Compound  Symmetry  Functional  Volume [Å³ per atom]
cubic NbTiMo₂  F4̄3m, no. 216  LDA  15.5